According to GGA-PBEsol, lead-doped tetragonal HfO<sub>2</sub> (space group P42/nmc) with Pb on 6.25% of its cation sites and compensating vacancies on 3.12% of its O sites (fully relaxed, single Hf<sub>30</sub>Pb<sub>2</sub>O<sub>62</sub> SQS) (remark: not checked against measurements; the tetragonal cell is distorted, and is tetragonal only on average) has a one third of the trace of the optical dielectric tensor of 5.23.
At the rev-vdW-DF2//r2SCAN+rVV10 level, the etch step (*O)3Si(CH3) + HF(g) + H2O(g) → (*O)2SiF(CH3) + *OH + H2O(g) (HF breaking the Si-O back bond, with H2O as the proton's relay) on hydroxylated (101) face of α-cristobalite (SiO<sub>2</sub>) bearing 4.9 Q³ silanols per nm² (1.63 nm² surface cell) (remark: r2SCAN+rVV10 missed its lab check on barriers; a better way to the gas may need less) shows a max(E<sub>later</sub> − E<sub>earlier</sub>) over all pairs of states on the reaction pathway, desorption included of 2.02 eV.
At the CCSD(T)//ωB97X-D3(BJ) level, gas-phase Nb(OH)⁺ production via e⁻ + Nb(OH)<sub>2</sub> → Nb(OH)⁺ + OH + 2e⁻ (remark: not checked against measurements) shows a thermochemical threshold at 0 K of 12.16 eV.
According to r2SCAN+rVV10, a shorted FeCAP made of (001)-oriented Pca21 Hf<sub>0.5</sub>Zr<sub>0.5</sub>O<sub>2</sub> and Pt(110) electrodes (8 cation planes thick, ordered alloy, fcc Pt strained to fit the film, abrupt single-domain model, polarization counted from cubic fluorite, polarized from bottom to top, with one O vacancy in the outermost layer at the top interface, one per 79 Å², neutral cell) (remark: not checked against measurements; the electrode is strained by up to 5.7%; an electrode reconstructed; includes a change in the film far from the defect) has an energy of vacancy formation (uncorrected, O<sub>2</sub> reservoir at 0 K) of 3.08 eV.
According to r2SCAN+rVV10, the removal of one surface atom as ZrF4(g) on rearranged form of fluorinated monoclinic ZrO2(-111), with F, after replacing 2.3 O per nm² by 2 F each (1.33 nm² cell) (remark: not checked against measurements; a rebuilt layer, which a real surface needn't reach; an upper bound) has a removal energy at the easiest site found, with any ligands taken from the surface of 2.73 eV.
At the rev-vdW-DF2 level, the reaction NHN* → N2* + H* on Mo(111) (remark: this method missed its lab check) shows an intrinsic activation energy of the surface step, from the adsorbed reactant of 0.81 eV.
At the GGA-PBEsol level, Mn at the Ir(111)/β-Si<sub>3</sub>N<sub>4</sub>(0001) coincidence interface (areal solute density 1/1.60 nm⁻², commensurate 25:3 surface cells, θ = 30°, ε(Si<sub>3</sub>N<sub>4</sub>) = 3.2%, 3.2%) (remark: the same calculation in r2SCAN missed its lab check; an idealized interface, with no sites tried inside the Si3N4; includes a transfer of charge that parted faces wouldn't have) shows a change in Griffith work of interfacial separation per solute atom (Rice-Wang, negative if embrittling), solute on the Si<sub>3</sub>N<sub>4</sub> fracture surface of 0.81 eV.
According to r2SCAN+rVV10//rev-vdW-DF2, the reaction NH3* + O* → NH2* + OH* on W(110) (remark: the same calculation in rev-vdW-DF2 missed its lab check; a lower minimum lies just before the saddle) has an E<sub>act</sub> vs. separately adsorbed reactants of 1.01 eV.
According to r2SCAN+rVV10 on rev-vdW-DF2 geometries, an ordered monolayer of the thiol C6HF5S (R-SH → RS* + H*, R = pentafluorophenyl, H* on a surface anion) on bare monoclinic HfO2(-111) (remark: this kind of calculation missed its lab check) has an optimal packing density in terms of energy per molecule, comparing 2.29 and 3.44 of 2.29 molecules/nm².
According to HSE06 + Boltzmann transport with a constant mean free path, AuCaIn<sub>2</sub> (space group #63) (crystal structure from r2SCAN, cell edges a, c, b in order of increasing length) (remark: the same calculation in r2SCAN missed its lab check) has an ordinary Hall effect (OHE) coefficient in a weak a-axis magnetic field at 295 K (negative for electrons) of -2.85 ×10⁻¹⁰ m³/C, an ordinary R<sub>H</sub> at 295 K (H ∥ b, low-field limit, negative if electron-like) of 3.11 ×10⁻¹⁰ m³/C, an ordinary Hall coefficient R<sub>0</sub> in the low-field limit (T = 295 K, H ∥ c, negative for electrons) of 2.43 ×10⁻¹⁰ m³/C and an ordinary ⟨R<sub>H</sub>⟩ (295 K, B → 0, orientation average) of 0.896 ×10⁻¹⁰ m³/C.
According to DD-PBE0 on HSE06 geometries, Ga replacing Si in beta-N<sub>4</sub>Si<sub>3</sub> (charge 0, spin 1/2, about Cs symmetry, nucleus: Si with 4 N at 1.69 to 1.75 Å, 4.45 Å from the atom with the most spin, mean of 2 alike) (remark: the isotropic part lacks core polarization) has a ²⁹Si a<sub>iso</sub> of 1.26 MHz and an anisotropic part b of the silicon-29 hyperfine interaction (where A∥ = a + 2b) of -0.13 MHz.
At the r²SCAN level, an O atom (neighbours Zn at 2.00 Å (which has 4 O), In at 2.10 Å (5 O), Ga at 2.16 Å (5 O), In at 2.19 Å (5 O); 2.13 Å from the defect) at an O vacancy holding one H (charge +1; as H on metal; the missing O was bonded to 1 In, 2 Ga and 1 Zn; nearest metals Ga at 1.8 Å, Zn at 2.1 Å, In at 2.3 Å, Ga at 2.3 Å and Ga at 3.4 Å) in amorphous InGaZnO4 (remark: such values missed their lab check; a learned potential made the glass) shows a ¹⁷O quadrupole coupling C_Q (eQV_zz/h) of -2.10 MHz and an asymmetry η<sub>Q</sub> of the quadrupole coupling tensor of 0.78.
According to RPBE, Sc3MgRu2 (space group P4/mmm) (remark: not checked against measurements) has an areal ballistic conductance for transport normal to the (001) plane of 0.576 ×10¹⁵ S/m², an areal ballistic conductance for transport normal to the (100) plane of 0.510 ×10¹⁵ S/m², an areal ballistic conductance for transport normal to the (110) plane of 0.584 ×10¹⁵ S/m², an areal ballistic conductance for transport normal to the (101) plane of 0.562 ×10¹⁵ S/m², an areal ballistic conductance for transport normal to the (111) plane of 0.600 ×10¹⁵ S/m² and an average Sharvin conductance per unit area over all plane orientations of 0.607 ×10¹⁵ S/m².
At the r²SCAN level, an In atom (with a share of the trapped electrons; neighbours O at 2.10, 2.12, 2.12 and 2.64 Å; nearest metal In at 2.88 Å; 3.46 Å from the defect) at an O vacancy holding one H (charge -1; as H on metal; the missing O was bonded to 2 In, 1 Ga and 1 Zn; nearest metals Zn at 1.9 Å, In at 2.0 Å, In at 2.5 Å, Ga at 2.6 Å and Zn at 3.2 Å) in amorphous In-Ga-Zn oxide (In:Ga:Zn = 2:1:2) (remark: not checked against measurements; a learned potential made the glass; metals trap two of the electrons, and in HSE06 such forms are almost never as stable as charge +1; without the cell's charged background, about 0.2 eV higher per unit of positive charge; with the core hole its sign may differ) shows an initial-state indium 1s core-electron binding energy minus its mean value in the film without defects of 0.20 eV and an initial-state chemical shift of the In 1s XPS binding energy from the same atom's defect-free value of -0.01 eV.
At the scalar-relativistic LDA level, a two-atom system of uncharged Al and Ti in free space (lowest electronic state found, unrestricted calculation) (remark: unlike r2SCAN's) shows a N↑ − N↓ at 0.8 Å separation of 1 and a N↑ − N↓ at 1.8 Å separation of 1.
At the transition-state theory on optB88-vdW//r2SCAN+rVV10 level, SiH3(NSi2H6) adsorbed on Si(100)-(2×1), with one H on each dimer atom (1.18 nm² cell, gas at 10 Pa) (remark: not checked against measurements) shows a log10 θ<sub>mol</sub>,eq (fractional, non-reactive) at 250 °C of -8.1.
According to r2SCAN-D4/SMD//B3LYP-D4 with 12 explicit outer waters, the aqueous-phase complex formation equilibrium [Ga(H<sub>2</sub>O)<sub>6</sub>]³⁺ + C<sub>2</sub>H<sub>2</sub>N<sub>3</sub>⁻ ⇄ [Ga(C<sub>2</sub>H<sub>3</sub>N<sub>3</sub>)(OH)(H<sub>2</sub>O)<sub>4</sub>]²⁺ + H<sub>2</sub>O (ligand, in any protonation state: 1,2,3-triazole) (remark: the same calculation in ωB97M-V/SMD missed its lab check; the method's mean absolute error on like measurements is 1.9 log units) has a log10 of the complex formation constant at 25 °C of 6.5.
According to r2SCAN+rVV10, Pd replacing In in AsIn has a shortest Pd–As bond length, q = 0 of 2.44 Å and a distance of the Pd atom from the lattice site, charge 0 of 0.03 Å.
At the B2GP-PLYP-D3(BJ)//ωB97X-D3(BJ) level, the gas-phase dissociative ionization e⁻ + CoF2(NH2) → CoF2 + NH2⁺ + 2 e⁻ (remark: not checked against measurements) shows a thermochemical threshold at 0 K of 12.48 eV.
At the optB88-vdW//rev-vdW-DF2 level, SiClF on the Si-terminated PtSi(011) surface (axes b < a < c) (remark: the same calculation in rev-vdW-DF2 missed its lab check) shows a formation energy ΔE<sub>f</sub> with respect to gaseous HF, SiH<sub>4</sub>, HCl and H<sub>2</sub> of -2.71 eV.
According to r²SCAN, diffusion of the Si vacancy along the (114)[1-10] symmetric tilt grain boundary in C11b MoSi2 (remark: not checked against measurements) has a ΔE<sub>seg</sub> (reference: same defect in bulk MoSi<sub>2</sub>, negative = segregation favored) of -2.53 eV.
According to LAK on r2SCAN geometries, an O atom (bonded to 3 In; 3.80 Å from the defect) at an O vacancy holding two H (charge 0; as two H on metals; the missing O was bonded to 4 In; nearest metals In at 2.1 Å, In at 2.2 Å, In at 2.2 Å, In at 2.3 Å and Zn at 3.5 Å) in a-InZnO (In:Zn = 1:1) (remark: such values missed their lab check; a learned potential made the glass) has a ¹⁷O quadrupole coupling C_Q (eQV_zz/h) of 4.00 MHz.
According to transition-state theory with Eckart tunneling on CCSD(T)//ωB97X-D3(BJ), the gas-phase silylation reaction SnCl<sub>2</sub> + SiH<sub>4</sub> → Sn(SiH<sub>3</sub>)Cl + HCl (remark: not checked against measurements; its basis overbinds saddles with such heavy atoms, so the barrier is probably too low) has a log10 k at 100 °C (high-pressure limit, k in cm³ molecule⁻¹ s⁻¹) of -32.6, a log10 k at 200 °C (high-pressure limit, k in cm³ molecule⁻¹ s⁻¹) of -28.3, a log10 k at 300 °C (high-pressure limit, k in cm³ molecule⁻¹ s⁻¹) of -25.5 and a log10 k at 400 °C (high-pressure limit, k in cm³ molecule⁻¹ s⁻¹) of -23.5.
According to optB88-vdW//rev-vdW-DF2, CH<sub>2</sub>NH(a) → CHNH(a) + H(a) on the Ru(0001) facet (remark: not checked against measurements) has a surface reaction energy ΔE, each adsorbate in its own cell of -0.38 eV.